Calculated properties

formula & case & method & remark & result \\
\hline
gaseous TeMe(SMe) & name: (methanethiolato)(methyl)tellurium & binary-encounter-Bethe (BEB) theory on Hartree-Fock orbitals with an ωB97M-V threshold & this method missed its lab check & peak total electron-impact ionization cross section 14.9 Å² \\
amorphous ternary oxide containing indium and zinc in a mole ratio of 1 to 2 & O atom (bonded to 1 In and 3 Zn at 1.91 to 2.15 Å), pristine structure from quench run 7 & LAK on r2SCAN geometries & such values missed their lab check; a learned potential made the glass; the sign means little, as η is near 1 & quadrupole coupling C_Q of ¹⁷O 1.43 MHz \\
thermal ALD of copper films on the Cu(111) substrate by sequential exposures to [Cu(acac)2] and H2 & doses: 10 Pa for 2 s then 100 Pa for 10 s, with 5 s purges, acac: acetylacetonate & a mean-field microkinetic model on RPBE//rev-vdW-DF2 (worse than guessing on published processes) & this model missed its lab check; the precursor already loosens a ligand as it lands; the model has no sink for the precursor's carbon, so any that stays limits growth; no growth of Cu; that may be false, as this functional puts deposition too far uphill & net Cu growth per cycle (100 °C) 0.00 atoms/nm²; net Cu growth per cycle (200 °C) 0.00 atoms/nm²; net Cu growth per cycle (300 °C) 0.00 atoms/nm²; net Cu growth per cycle (400 °C) 0.00 atoms/nm² \\
reaction W((CH3)3CN)2(N(CH3)2)2(g) → W(s) + 2 CH3C(CH2)CH3(g) + 4 HCN(g) + 5 H2(g) & - & r2SCAN+rVV10//rev-vdW-DF2 & this method missed its lab check, putting depositions too far uphill & electronic reaction energy 10.14 eV; reaction free energy with each gas at 1 bar (200 °C) 1.78 eV; reaction free energy with each gas at 1 bar (300 °C) 0.35 eV; reaction free energy with each gas at 1 bar (400 °C) -1.10 eV \\
amorphous In-Zn oxide (In:Zn = 1:3) & O atom (bonded to 2 In and 2 Zn; 3.39 Å from the defect) at an O vacancy (charge 0; the missing O was bonded to 2 In and 2 Zn; nearest metals In at 1.5 Å, In at 2.0 Å, Zn at 2.5 Å, Zn at 2.9 Å and Zn at 3.0 Å) & HSE06 on r2SCAN geometries & such values missed their lab check; a learned potential made the glass; includes a lasting rearrangement of the glass & quadrupole coupling C_Q of ¹⁷O 4.58 MHz \\
Pca2₁ Hf0.5Zr0.5O2 with 6.25% Li on cation sites, compensated by vacancies on 4.69% of O sites & fully relaxed, one Hf15Zr15Li2O61 SQS, uniform shift-across (SA) switching path through Pbcm, O passing through the cation planes & r2SCAN meta-GGA & the same calculation in r2SCAN+rVV10 missed its lab check; the polar phase is strongly distorted; real films switch at far lower fields & intrinsic coercive field from the path's steepest slope (forward) 21.8 MV/cm; intrinsic coercive field from the path's steepest slope (backward) 15.8 MV/cm \\
diffusion of the interstitial H along the coincidence interface of RhAl(110) with O-terminated α-quartz SiO2(0001) & 10:6 coincidence cell, rotation angle 0°, SiO2 strained by 0.9% and -1.1% & r2SCAN meta-GGA & this method missed its lab check; an idealized interface; metastable, as the host can rebuild around the defect & segregation energy from the same defect in bulk RhAl (negative if bound) -2.06 eV \\
clean GaN(10-10) & surface Ga atom (bonded to 3 N, and to O of the adsorbate; level with the adsorbate-free surface's top heavy atom) beside intact adsorbed O2, surface coverage 1.01 nm⁻² & HSE06 ΔSCF on r2SCAN+rVV10 geometries & its lab check passed, but had no case like this & core-level Ga 2p3/2 binding-energy shift (relative to the substrate's own line) 0.54 eV \\